Calculated properties

B3LYP-D4/C-PCM run on saddle point for cleavage of the Al-P bond of the Al(OH)2(H2O)-PH2 model cluster of AlP by H2O, in aqueous solution, 3 further explicit waters, in pure water, hydrolysis; at this point: Al-P breaks and H transfer finished: distance between the central Al and the leaving P = 3.227 Å, unsigned wavenumber of the imaginary mode = 144 cm⁻¹